Task: estimate the r2SCAN+rVV10 with HSE06 band edges result for R-3c Al2O3(01-12) on P63mc ZnO(10-10).
Answer: valence offset (film less substrate) -1.74 eV and conduction offset (film less substrate) 3.93 eV
Experimentally, the interface of ZnO with Al2O3 has a valence band offset of 0 eV (in size, ZnO is Al-doped).

Task: estimate the r2SCAN+rVV10 with HSE06 band edges result for a film of F-43m ZnS(110) on R-3c Ba3W2O9(11-23).
Answer: valence offset (film less substrate) 2.19 eV and conduction offset (film less substrate) 0.670 eV

Q: What does r2SCAN+rVV10 with HSE06 band edges give for a film of P63/mmc C(0001) on P63/m Si3N4(0001), coincidence cell 2 (remark: this method failed a lab check: a barrier's change between two metals on one substrate)?
A: The electron barrier is 3.93 eV and the hole barrier is 1.86 eV.
When the interface of C with Si3N4 is measured, the valence band offset is 2.7 eV (C's edge is the higher, film, C is epitaxial graphene on 6H-SiC, XPS).

Task: estimate the r2SCAN+rVV10 with HSE06 band edges result for a film of P6/mmm NdGa2(10-11) on F-43m NbFeSb(110) (remark: this method failed a lab check: a barrier's change between two metals on one substrate; 4f levels left out).
Answer: electron barrier 0.704 eV and hole barrier 0.552 eV

Task: estimate the r²SCAN result for Sc2Mg2Pt (space group I4/mmm).
Answer: energy of formation -0.56 eV/atom

Task: estimate the r2SCAN+rVV10 result for the P-3m1 Ta2C(0001)/P63/mmc Nb2AlC(0001) interface.
Answer: work of separation 6.50 J/m², shortest distance across 3.04 Å and contact potential 0.216 eV

Q: What does r²SCAN give for NaSi2N3 (space group P61)?
A: The bulk modulus is 187 GPa.

Q: What does r2SCAN+rVV10 with HSE06 band edges give for 1L GaSe/Tl(10-10) (remark: this method failed a lab check: a barrier's change between two contacts, against spectra)?
A: The electron barrier is 0.519 eV and the hole barrier is 2.47 eV.

Q: What does r²SCAN give for TiTa3Fe4Sb4 (space group P-43m)?
A: The largest atomic moment is 0.69 μB, the magnetisation is 0.00 T and the size of the spin polarisation at Fermi level is 0.00 %.

Task: estimate the r2SCAN+rVV10 result for the Pnma GeSe(100)/P3221 SiO2(01-11) interface.
Answer: shortest distance across 1.84 Å

Q: What does r²SCAN give for Ta3N (space group C2221)?
A: The net moment is 0.00 μB/atom.

Q: What does r2SCAN+rVV10 with HSE06 band edges give for 1L ZrSe2/Ga(010) (remark: this method failed a lab check: a barrier's change between two contacts, against spectra)?
A: The electron barrier is 0.257 eV and the hole barrier is 0.785 eV.

Task: estimate the a dielectric-dependent hybrid+SOC result for LaYO3/BaZrO3 on LaYO3(001) (remark: this method failed a lab check: barrier for electrons).
Answer: electron barrier from the first layer into the second -1.92 eV

Task: estimate the r2SCAN+rVV10 with HSE06 band edges result for P63/mmc WSe2(0001) on R-3c Al2O3(0001).
Answer: valence offset (film less substrate) 2.31 eV and conduction offset (film less substrate) -4.47 eV

Q: What does HSE06+SOC give for the interface of Si0.4375Ge0.4375Sn0.125 with Si on Si(001)?
A: The electron barrier from the first layer into the second is -0.127 eV, the hole barrier from the first layer into the second is 0.893 eV, the calculated first layer's gap is 0.356 eV and the calculated second layer's gap is 1.12 eV.

Q: What does r2SCAN+rVV10 give for the F-43m AlSb(100)/F-43m YNiSb(100) interface, coincidence cell 3?
A: The work of separation is 1.92 J/m², the shortest distance across is 2.59 Å and the interface dipole is 1.14 eV.

Q: What does r2SCAN+rVV10 with HSE06 band edges give for a film of I41md NbAs(103) on F-43m ZnS(110), coincidence cell 2 (remark: this method failed a lab check: a barrier's change between two metals on one substrate)?
A: The electron barrier is 1.53 eV and the hole barrier is 1.88 eV.

Task: estimate the r²SCAN result for PbHg3CdZn4Sn3O16 (space group P1) (spin-unpolarized).
Answer: volume 13.2 Å³/atom

Task: estimate the r2SCAN+rVV10 result for P-3m1 Ta2C(01-11) on Fm-3m CaO(100), fit 2.
Answer: shortest distance across 2.01 Å and interface dipole 2.84 eV

Task: estimate the a dielectric-dependent hybrid+SOC result for SrSnO3/PbSnO3 on PbSnO3(001).
Answer: hole barrier from the first layer into the second -1.20 eV, calculated first layer's gap 4.18 eV and calculated second layer's gap 3.00 eV

Task: estimate the r2SCAN+rVV10 with HSE06 band edges result for a film of Fm-3m KCl(100) on R-3c IrF3(10-11).
Answer: valence offset (film less substrate) -0.262 eV and conduction offset (film less substrate) 3.10 eV

Q: What does r2SCAN+rVV10 give for the Fm-3m MgO(100)/Pnnm In4Se3(010) interface?
A: The work of separation is 0.245 J/m², the shortest distance across is 2.84 Å and the interface dipole is -0.743 eV.

Task: estimate the r2SCAN+rVV10 with HSE06 band edges result for a film of Fm-3m Pd(100) on Pm-3m BaSnO3(100) (remark: this method failed a lab check: a barrier's change between two metals on one substrate).
Answer: electron barrier 0.338 eV and hole barrier 2.25 eV

Task: estimate the r2SCAN+rVV10 with HSE06 band edges result for a film of P63/mmc Ru(10-10) on Pm-3m BaZrO3(100) (remark: this method failed a lab check: a barrier's change between two metals on one substrate).
Answer: electron barrier 1.99 eV and hole barrier 2.69 eV